Calculated properties

GGA-PBEsol run on NiMn2Zn (space group P4/mmm, tetragonal) finished: isotropic aggregate V_P = 5.412 km s⁻¹, isotropic aggregate V_S = 2.826 km s⁻¹, Debye temperature (elastic) = 408.0 K
SevenNet-0 (machine-learned potential) run on scandium nitride (space group Fm-3m, cubic), in the TiN lattice finished: isotropic aggregate V_P = 11.09 km s⁻¹, isotropic aggregate V_S = 5.158 km s⁻¹, Debye temperature (elastic) = 813.2 K; vs experiment: unstrained ScN (Fm-3m): Debye temperature = 721 K
GGA-PBEsol run on CrZrCN (space group P4/mmm, tetragonal) finished: isotropic aggregate V_P = 8.262 km s⁻¹, isotropic aggregate V_S = 4.867 km s⁻¹, Debye temperature (elastic) = 731.1 K
MACE-MPA-0 (machine-learned potential) run on rock-salt hafnium nitride (space group Fm-3m, cubic) finished: isotropic aggregate V_P = 5.758 km s⁻¹, isotropic aggregate V_S = 3.061 km s⁻¹, Debye temperature (elastic) = 449.3 K; vs experiment: Debye temperature = 291 K (NaCl type, 298 K, diffraction, X-ray Debye-Waller factors)
CHGNet 0.3.0 (machine-learned potential) run on Sr2AlVO6 (space group Fm-3m) finished: isotropic aggregate V_P = 7.072 km s⁻¹, isotropic aggregate V_S = 3.824 km s⁻¹, Debye temperature (elastic) = 565.7 K
PET-MAD-S 1.6 (machine-learned potential) run on Nb6BiSb (space group Pm-3) finished: isotropic aggregate V_P = 5.127 km s⁻¹, isotropic aggregate V_S = 2.888 km s⁻¹, Debye temperature (elastic) = 359.4 K
PET-OMAD-S (machine-learned potential) run on MgCdIn4Te8 (space group F-43m) finished: isotropic aggregate V_P = 3.135 km s⁻¹, isotropic aggregate V_S = 1.410 km s⁻¹, Debye temperature (elastic) = 148.4 K
PET-MAD-S 1.6 (machine-learned potential) run on SrPt2 (space group Fd-3m, cubic), in the BaPt2 lattice finished: isotropic aggregate V_P = 3.578 km s⁻¹, isotropic aggregate V_S = 2.025 km s⁻¹, Debye temperature (elastic) = 241.9 K
MACE-MPA-0 (machine-learned potential) run on rock-salt YN (space group Fm-3m) finished: isotropic aggregate V_P = 7.444 km s⁻¹, isotropic aggregate V_S = 4.581 km s⁻¹, Debye temperature (elastic) = 612.3 K
GGA-PBE run on L12 Pd3Sn finished: isotropic aggregate V_P = 4.400 km s⁻¹, isotropic aggregate V_S = 2.146 km s⁻¹, Debye temperature (elastic) = 281.5 K
GGA-PBE run on L12 MnZn3 (space group Pm-3m, cubic), in the VZn3 lattice (remark: doubtful) finished: isotropic aggregate V_P = 4.452 km s⁻¹, isotropic aggregate V_S = 2.470 km s⁻¹, Debye temperature (elastic) = 340.6 K
PET-MAD-S 1.6 (machine-learned potential) run on Sr3GeSe4 (space group Pm-3m) finished: isotropic aggregate V_P = 4.381 km s⁻¹, isotropic aggregate V_S = 2.572 km s⁻¹, Debye temperature (elastic) = 276.0 K
SevenNet-l3i5 (machine-learned potential) run on Cu3Au-type Cu3Pd finished: isotropic aggregate V_P = 4.786 km s⁻¹, isotropic aggregate V_S = 2.314 km s⁻¹, Debye temperature (elastic) = 330.7 K; vs experiment: Cu3Pd (disordered fcc (A1), Fm-3m): Debye temperature = 323 K (calorimetric)
r²SCAN run on rock-salt germanium monosulfide (space group Fm-3m, cubic) finished: isotropic aggregate V_P = 5.583 km s⁻¹, isotropic aggregate V_S = 3.450 km s⁻¹, Debye temperature (elastic) = 420.3 K
GGA-PBEsol run on CuZnO2 (space group P-4m2, tetragonal) finished: isotropic aggregate V_P = 5.612 km s⁻¹, isotropic aggregate V_S = 2.222 km s⁻¹, Debye temperature (elastic) = 332.5 K
GFN1-xTB (tight binding) run on silicon carbide (space group P3m1, trigonal) finished: isotropic aggregate V_P = 11.42 km s⁻¹, isotropic aggregate V_S = 6.775 km s⁻¹, Debye temperature (elastic) = 995.7 K; vs experiment: SiC (3C, F-43m): Debye temperature = 1200 K (300 K); SiC (phase not stated): longitudinal speed of sound = 12021 m/s (ceramic, direct sintered, density 3.147 g/cm3, ultrasonic), transverse speed of sound = 7640 m/s (ceramic, density 3.1 g/cm3, acoustic microscopy pulse echo)